{"formula": "bare Ru(0001) surface", "case": "adsorbed product of the step ZnEt2 → ZnEt* + Et*, adsorbed at a surface density of 0.99 × 10¹⁴ per cm²", "xc": "r²SCAN on r²SCAN+rVV10 geometries", "remark": "the product may have lower forms", "work function (WF) of the surface with the adsorbed species [eV]": 4.60}
{"formula": "step-and-terrace 4H-SiC(0001̄) surface, H-covered, with a step height of one bilayer", "case": "reaction SiHCl(g) + H* → SiH2Cl* (insertion in a surface bond) at a surface Si atom at a step's edge, in-plane supercell area 2.62 nm²", "xc": "HSE06-D3(BJ)//r²SCAN+rVV10", "remark": "not checked against measurements", "forward reaction barrier from the adsorbed state [eV]": 0.45, "E_TS relative to separated reactants [eV]": -0.63, "reverse barrier [eV]": 1.69}
{"formula": "the reaction cyclo[CCHCH2CHCHCHCH2CH]* + O* → cyclo[CCCH2CHCHCHCH2CH]* + OH* on Rh(111)", "xc": "harmonic transition-state theory on optB88-vdW//rev-vdW-DF2", "remark": "the same calculation in rev-vdW-DF2 missed its lab check on barriers", "log₁₀(k_1/s⁻¹), forward step, per site with θ = 1 for each adsorbed reactant, T = 200 °C": 0.3, "log₁₀(k_1/s⁻¹), forward step, per site with θ = 1 for each adsorbed reactant, T = 300 °C": 2.6, "log₁₀(k_1/s⁻¹), forward step, per site with θ = 1 for each adsorbed reactant, T = 400 °C": 4.2, "log10(k_rev/s⁻¹) at 300 °C, per site at unit coverages": 3.7}
{"formula": "amorphous InGaZnO_x (In/Ga/Zn molar ratio 2/3/1)", "case": "In atom (neighbours O at 2.01, 2.02, 2.11 and 2.16 Å; nearest metal Ga at 3.34 Å; 4.11 Å from the defect) at an O vacancy (charge +1; the missing O was bonded to 1 In and 2 Ga; nearest metals Ga at 1.7 Å, In at 2.1 Å, Ga at 2.3 Å, Ga at 3.2 Å and Ga at 3.7 Å)", "xc": "HSE06 on r²SCAN geometries", "remark": "a learned potential made the glass; this form is never the stable one in HSE06", "atomic s spin population ρ_s in the PAW sphere [electrons]": 0.002, "p component of the local spin magnetization in the PAW sphere [electrons]": 0.001, "d spin density integrated over the atom's PAW sphere [electrons]": 0.000}
{"formula": "TiN(111) capped by 1 ML O in the next-layer N positions, with one in three O bearing H", "case": "acetic acid adsorbed, in-plane cell area 0.93 nm²", "xc": "optB88-vdW//r²SCAN+rVV10", "remark": "not checked against measurements", "adsorption energy for molecular (undissociated) adsorption, negative if favorable [eV]": -0.97}
{"formula": "amorphous InGaZnO₄ (a-InGaZnO₄)", "case": "O atom (bonded to 1 In, 1 Ga and 1 Zn; 2.69 Å from the defect) at interstitial H (charge +1; as a hydroxyl; nearest metals Ga at 2.6 Å, In at 2.6 Å, Zn at 2.6 Å, Zn at 2.9 Å and Ga at 3.2 Å)", "xc": "r²SCAN", "remark": "not checked against measurements; a learned potential made the glass; includes a lasting rearrangement of the glass; without the cell's charged background, about 0.2 eV higher per unit of positive charge; with the core hole its sign may differ", "initial-state O 1s binding energy relative to the average for oxygen in the defect-free film [eV]": -0.38, "initial-state O 1s core-level shift (CLS) from the same atom's binding energy in the pristine structure [eV]": -0.17}
{"formula": "the Σ7 (111) twist grain boundary in diamond-cubic Si", "xc": "PBEsol", "remark": "from thin grains and few k-points, so it can be tenths of an eV off; may depend on the cell's size", "highest occupied level relative to the bulk valence band maximum [eV]": 0.03, "lowest unoccupied level relative to the bulk conduction band minimum [eV]": 0.21}
{"formula": "isolated neutral Zn–Lu atom pair", "case": "in the lowest electronic state located", "xc": "scalar-relativistic r²SCAN", "energy separation of the two lowest-lying electronic configurations found at an internuclear distance of 0.35 Å [eV]": 0.80, "energy separation of the two lowest-lying electronic configurations found at an internuclear distance of 0.4 Å [eV]": 0.12, "energy separation of the two lowest-lying electronic configurations found at an internuclear distance of 0.45 Å [eV]": 0.50, "energy separation of the two lowest-lying electronic configurations found at an internuclear distance of 0.5 Å [eV]": 0.56, "energy separation of the two lowest-lying electronic configurations found at an internuclear distance of 0.7 Å [eV]": 0.63, "energy separation of the two lowest-lying electronic configurations found at an internuclear distance of 0.8 Å [eV]": 0.95}
{"formula": "a free-standing (100) film of 6 cation layers cut from non-polar orthorhombic (Pbcn) HfO2", "case": "indexed on a 4.9 × 5.7 × 5.2 Å cell, with 1 HF taken up on each face per 30 Å² cell", "xc": "r²SCAN+rVV10", "remark": "the same calculation in HSE06 missed its lab check; sensitive to the arrangement of H; the k-mesh can miss a band edge", "IE from the bulk valence band edge (two-face mean) [eV]": 8.38}
{"formula": "the gas-phase ion-pair formation e⁻ + C2H5F → CH2FCH2⁺ (rearranged) + H⁻ + e⁻", "case": "parent molecule: fluoroethane", "xc": "ωB97M-V//ωB97X-D3(BJ)", "remark": "not checked against measurements", "thermochemical onset at 0 K [eV]": 11.18}
{"formula": "amorphous Al₂O₃ with a surface F density of 7.2 nm⁻²", "case": "inhibitor layer of aniline (bound by aniline → aniline*), in-plane cell area 1.11 nm²", "xc": "rev-vdW-DF2//r²SCAN+rVV10", "remark": "r2SCAN+rVV10 missed its lab check on layers' densities and losses; one more molecule would fit; one patch of a glass that a learned potential made; the slab has a lower form", "differential reaction energy per molecule between coverages of 0 and 0.9 nm⁻² [eV]": -1.87, "differential reaction energy per molecule between coverages of 0.9 and 1.8 nm⁻² [eV]": -1.03}
{"formula": "amorphous InGaZnO_x (In/Ga/Zn molar ratio 1/3/6)", "case": "Zn atom (bonded to 4 O; 3.30 Å from the defect) at an O vacancy holding two H (charge 0; as two H on metals; the missing O was bonded to 1 Ga and 3 Zn; nearest metals Zn at 2.0 Å, Zn at 2.1 Å, Ga at 2.6 Å, Zn at 2.8 Å and Zn at 3.3 Å)", "xc": "LAK on r²SCAN geometries", "remark": "such values missed their lab check; a learned potential made the glass", "⁶⁷Zn quadrupole coupling constant (C_Q) [MHz]": 27.7}
{"formula": "the gas-phase dissociative electron attachment e⁻ + Si(OH)2(OMe) → Si(OH)(OMe) + OH⁻", "xc": "r²SCAN-D4//ωB97X-D3(BJ)", "remark": "not checked against measurements", "thermochemical onset at 0 K [eV]": 1.96}
{"formula": "CH₃NH₂(a) → CH₃NH(a) + H(a) on the Si-terminated (101̄2) face of NbSi₂", "xc": "harmonic transition-state theory on optB88-vdW//rev-vdW-DF2", "remark": "the same calculation in rev-vdW-DF2 missed its lab check on barriers; the surface itself rearranges", "log10 k_fwd (s⁻¹) at 200 °C": 4.6, "log10 k_fwd (s⁻¹) at 300 °C": 6.1, "log10 k_fwd (s⁻¹) at 400 °C": 7.2}
{"formula": "SiClF₃(a) → SiF₃(a) + Cl(a) on the Si-terminated (101̄2) face of TaSi₂", "xc": "RPBE//rev-vdW-DF2", "remark": "not checked against measurements", "ΔE_rxn (species adsorbed separately) [eV]": -0.47}
{"formula": "Σ31 (7-32)[11-2] symmetric tilt grain boundary in CsCl-type RuAl", "xc": "PBEsol + Landauer transport", "remark": "the same calculation in r2SCAN missed its lab check on pure metals' clean boundaries", "specific resistance (resistance × area) [fΩ m²]": 0.774, "⟨R⟩, average electron reflection probability [%]": 51.0, "ballistic Landauer conductance per unit area [×10¹⁵ S/m²]": 0.6589}
{"formula": "ZrAl3", "sg": "I4/mmm", "case": "(001) surface, outer planes as cut: Al/Zr/Al2/Zr at depths of 0.0/0.1/2.2/4.2 Å, axes: 4.0 × 4.0 × 17.3 Å", "xc": "RPBE//rev-vdW-DF2", "remark": "not checked against measurements", "E_vac − E_F [eV]": 4.00, "experiment": "ZrAl3 (phase not stated): work function = 3.31 eV (1400 K, approximate)"}
{"formula": "polar Pca2₁ phase of HfO₂ with 6.25 cat.% Ti", "case": "(001) layer under equibiaxial strain of -2%, one Hf₃₀Ti₂O₆₄ special quasi-random cell, domain-wall-free switching with interchange of spacer and polar sublayers", "xc": "r²SCAN+rVV10", "remark": "this method missed its lab check; real films switch at far lower fields", "forward-switching intrinsic E_c, from the steepest gradient of the energy–polarization path [MV/cm]": 20.4, "theoretical intrinsic coercivity from the steepest slope of the polarization-reversal path, backward [MV/cm]": 20.4}
{"formula": "reaction Al(CH₃)Cl(a) → Al(CH₃)(a) + Cl(a) on Al-terminated γ-TiAl(110)", "xc": "harmonic transition-state theory on optB88-vdW//rev-vdW-DF2", "remark": "the same calculation in rev-vdW-DF2 missed its lab check on barriers", "log10 k_fwd (s⁻¹) at 200 °C": 11.1, "log10 k_fwd (s⁻¹) at 300 °C": 11.4, "log10 k_fwd (s⁻¹) at 400 °C": 11.6, "log10(k_rev/s⁻¹) at 300 °C, per site at unit coverages": 12.1}
{"formula": "bare (1̄11)-oriented monoclinic ZrO₂ surface", "case": "ordered monolayer of the carboxylic acid C19H38O2 (R-COOH → RCOO* + H*, R = octadecyl, H* on a surface anion), coverage 4.51 molecules nm⁻², 2 per surface cell", "xc": "BEEF-vdW on rev-vdW-DF2 geometries", "remark": "this kind of calculation missed its lab check; such changes were mostly too negative", "coating-induced vacuum level shift without band bending [eV]": -1.20}
{"formula": "H-covered bixbyite In₂O₃(111) (10.1 H/nm², initially bare)", "case": "1.78 nm² slab cell", "xc": "r²SCAN+rVV10", "remark": "a rebuilt layer, which a real surface needn't reach; electrons probably enter the slab's conduction band, so it's sensitive to the cell and method", "initial-state mean Bader charge of the surface oxygen atoms that go on to bond 1 added H [e]": -1.26, "mean net atomic charge (Bader) after modification, surface O with 1 added H neighbours [e]": -1.26, "mean interatomic distance, prior to modification, along the O–In back bonds that stay intact, for surface O binding 1 added H [Å]": 2.180, "average length of the unbroken O–In back bonds after surface modification, for surface O atoms with 1 added H attached [Å]": 2.248}
{"formula": "single NbOBr₂ sheet adopting the NbOI₂ crystal structure", "case": "under -4% biaxial strain, relaxed from a polar initial structure", "xc": "HSE06 on r²SCAN+rVV10 geometries", "remark": "not checked against measurements; it has no polar well", "computed bandgap energy [eV]": 1.87}
{"formula": "the gas-phase dissociative ionization e⁻ + SiMeCl → SiMe + Cl⁺ + 2 e⁻", "xc": "CCSD(T)//ωB97X-D3(BJ)", "remark": "not checked against measurements", "thermochemical onset at 0 K [eV]": 17.40}
{"formula": "otherwise clean Ge(001)-2×1", "case": "reaction SiH2* → SiH* + H* (decomposition of an adsorbed fragment; the group's H moves to a surface Ge atom that is bonded to its site) bridging neighbouring atoms of two dimers in one row (Ge and Sn), 2.56 nm² cell", "xc": "r²SCAN+rVV10", "remark": "other bonds change too; the initial surface has a lower form; the surface rearranged as it relaxed", "change in the calculated reaction energy on including ZPE [eV]": -0.03}
{"formula": "graphite(0001) surface", "case": "one impact of a neutral 5 eV Ar atom, incident axis tilted 45° from the surface normal, two top-layer C atoms 1.47 and 0.92 Å off axis, slab T = 0 K, depth from the top host atom (+ below, − above)", "xc": "r²SCAN molecular dynamics", "remark": "the total energy wasn't well conserved; one trajectory, not a mean", "kinetic energy (KE) of the substrate atoms at a simulation time of 1.3 fs [eV]": 0.00, "kinetic energy (KE) of the substrate atoms at a simulation time of 15.6 fs [eV]": 0.01, "kinetic energy (KE) of the substrate atoms at a simulation time of 28.6 fs [eV]": 0.04, "kinetic energy (KE) of the substrate atoms at a simulation time of 44.2 fs [eV]": 0.33, "kinetic energy (KE) of the substrate atoms at a simulation time of 49.4 fs [eV]": 0.59, "kinetic energy (KE) of the substrate atoms at a simulation time of 62.4 fs [eV]": 1.00}
{"formula": "amorphous In-Ga oxide (In:Ga = 3:1)", "case": "O atom (bonded to 2 In and 1 Ga; 3.16 Å from the defect) at an O vacancy holding two H (charge +2; as one H on metal and a hydroxyl; the missing O was bonded to 3 In; nearest metals In at 1.8 Å, In at 2.2 Å, In at 2.3 Å, In at 3.7 Å and In at 3.7 Å)", "xc": "r²SCAN", "remark": "not checked against measurements; a learned potential made the glass; without the cell's charged background, about 0.2 eV higher per unit of positive charge; with the core hole its sign may differ", "initial-state O 1s binding energy relative to the average for oxygen in the defect-free film [eV]": -0.18, "initial-state O 1s core-level shift (CLS) from the same atom's binding energy in the pristine structure [eV]": 0.08}
{"formula": "gaseous Ti(NH2)⁺", "case": "triplet, cation of: amidotitanium", "xc": "ωB97X-D3(BJ)", "Ti–N interatomic distance [Å]": 1.872}
{"formula": "cubic Ge", "sg": "Fd3̄m", "case": "(111)[1̄1̄2] shear loading, all other σ_ij = 0", "xc": "r²SCAN", "remark": "not checked against measurements; approximate; only a few wavevectors were tested", "ideal strength (true stress, limited by elastic instability) [GPa]": 9.54, "shear strain (engineering) at the first loss of stability [%]": 23.4}
{"formula": "BuPO3H2 adsorbed on Si0.5Ge0.5(100)-(2×1), with one H on each dimer atom", "case": "coverage 0.41 per nm², reacted: split into C4H10PO3 (on Si) and H (on Ge), 1 O-H bond opened", "xc": "HSE06-D3//r²SCAN+rVV10", "remark": "not checked against measurements; one random arrangement of the alloy; other products may be lower", "adsorption energy with surface reaction, referenced to the gas-phase molecule (exothermic negative) [eV]": -1.17}
{"formula": "gaseous ReBr4", "case": "name: rhenium tetrabromide", "xc": "ωB97M-V without VV10//ωB97X-D3(BJ)", "remark": "not checked against measurements", "static electronic polarizability (α_xx + α_yy + α_zz)/3 [Å3]": 20.0}
{"formula": "cubic Li₂AuGa", "sg": "F4̄3m", "xc": "PBEsol + Boltzmann transport with electron-phonon scattering", "remark": "the same calculation in r2SCAN missed its lab check", "ρ_ph(295 K) [μΩ-cm]": 8.19, "phonon-limited electron mean free path at 295 K, calculated as ρλ divided by the phonon-limited resistivity [nm]": 10.8}
{"formula": "orthorhombic Si₂ON₂", "sg": "Cmc2₁", "case": "Nb at the Si position", "xc": "HSE06", "remark": "less sure for a partly filled d or f shell; the host's gap may be too narrow; this method missed its lab check", "(+/0) donor level above the valence band [eV]": 3.14, "(+/0) donor level below the conduction band [eV]": 3.46, "(0/-) acceptor level above the valence band [eV]": 4.69, "(0/-) acceptor level below the conduction band [eV]": 1.91, "(-/2-) double acceptor level above the valence band [eV]": 5.67, "(-/2-) double acceptor level below the conduction band [eV]": 0.92}